Calculated properties

With r²SCAN, we obtain for sodium lithium carbonate (space group P-62m) an energy separation ΔE to the next valence band of 0.08 eV.

Calculations on Cu2TlICl2 (space group P21/m) with r2SCAN+rVV10 yield an energy separation ΔE to the next valence band of 0.00 eV.

Calculations on Bi3SrO4I3 (space group I4mm) with r2SCAN+rVV10 yield an energy separation ΔE to the next valence band of 0.39 eV.

Calculations on the aluminum germanide Al6Ge5 (space group R-3c) with r²SCAN yield an energy separation ΔE to the next valence band of 0.00 eV.

With r²SCAN, we obtain for Rb2TlSbF6 (space group R3) an energy separation ΔE to the next valence band of 1.53 eV.

With r2SCAN+rVV10, we obtain for (HCl)2(Cl2) (space group Cm) an energy separation ΔE to the next valence band of 0.18 eV.

Calculations on K2TmCO7P (space group P21/m) with r²SCAN yield an energy separation ΔE to the next valence band of 0.00 eV.

With r²SCAN, we obtain for Cu2AgAsS4 (space group I-42m) an energy separation ΔE to the next valence band of 0.04 eV.

Calculations on the barium hafnium oxide BaHf15O31 (space group P1) with r²SCAN yield an energy separation ΔE to the next valence band of 0.02 eV.

Calculations on Cs2AuCl (space group Cmcm) with r2SCAN+rVV10 yield an energy separation ΔE to the next valence band of 2.24 eV.

With r²SCAN, we obtain for the barium molybdenum oxide Ba3Mo2O9 (space group R-3c) an energy separation ΔE to the next valence band of 0.01 eV.

Calculations on the lanthanum scandium aluminum oxide La7ScAl8O24 (space group Pm-3m) with r²SCAN yield an energy separation ΔE to the next valence band of 0.00 eV.

Calculations on BaAg2Te2 (space group I4/mmm) with r2SCAN+rVV10 yield an energy separation ΔE to the next valence band of 0.00 eV.

Calculations on C17H15FO3S (space group P-1) with r2SCAN+rVV10 yield an energy separation ΔE to the next valence band of 0.17 eV.

With r²SCAN, we obtain for CdBeSe2 (space group Pmn21) an energy separation ΔE to the next valence band of 0.35 eV.

With r²SCAN, we obtain for the potassium lithium zinc oxide KLiZn2O3 (space group P42/mnm) an energy separation ΔE to the next valence band of 0.00 eV.

Calculations on the hafnium zirconium platinum antimonide HfZr2Pt4Sb4 (space group I-42m) with r²SCAN yield an energy separation ΔE to the next valence band of 0.01 eV.

Calculations on NaRaTiNbO6 (space group F-43m) with r²SCAN yield an energy separation ΔE to the next valence band of 0.00 eV.

Calculations on the barium aluminum selenide BaAl2Se4 (space group I422) with r2SCAN+rVV10 yield an energy separation ΔE to the next valence band of 0.00 eV.

Calculations on PbLi2SiSeS3 (space group Cm) with r²SCAN yield an energy separation ΔE to the next valence band of 0.18 eV.

Calculations on PdK2Cl4F2 (space group I4/mmm) with r²SCAN yield an energy separation ΔE to the next valence band of 0.26 eV.

With r²SCAN, we obtain for Li2Na2SeS (space group P4mm) an energy separation ΔE to the next valence band of 0.00 eV.

Calculations on Ca2BaSbP (space group P4mm) with r2SCAN+rVV10 yield an energy separation ΔE to the next valence band of 0.00 eV.

With r2SCAN+rVV10, we obtain for C12H8O2 (space group P21/c) an energy separation ΔE to the next valence band of 0.00 eV.